[ωB97X-D3(BJ)] protolytic elimination of CH₃CHCH₂ from Co(CH₂CHCH₂)(CO)₃ + H₂O₂ to form Co(OOH)(CO)₃ in the gas phase: Co-O distance (new bond in the first product) = 1.86 Å, Co-O Mayer bond order (new bond in the first product) = 0.93, Hirshfeld charge on the Co in the first product = 0.09 e, H-C distance (new bond in the second product) = 1.10 Å, H-C Mayer bond order (new bond in the second product) = 0.96
[ωB97X-D3(BJ)] gas-phase protolysis Co(acac)2 + (CH3)3CNH2 → Co((CH3)3CNH)(acac) + Hacac, Hacac: acetylacetone (enol), acac: acetylacetonate: Co-O distance (reacting bond in the first reactant) = 1.95 Å, Co-O Mayer bond order (reacting bond in the first reactant) = 0.97, Hirshfeld charge on the Co in the first reactant = 0.43 e, H-N distance (reacting bond in the second reactant) = 1.02 Å, H-N Mayer bond order (reacting bond in the second reactant) = 0.99
[ωB97X-D3(BJ)] the transition state of the gas-phase ligand exchange Co(acac)2 + Si2H6 → CoH(acac) + CH3C(O)CHC(CH3)OSiH2SiH3, quartet path; acac: acetylacetonate: Co-O distance (breaking bond) = 2.01 Å, Co-O Mayer bond order (breaking bond) = 0.58, Si-H distance (breaking bond) = 1.68 Å, Si-H Mayer bond order (breaking bond) = 0.51, Co-H distance (forming bond) = 1.72 Å, Co-H Mayer bond order (forming bond) = 0.43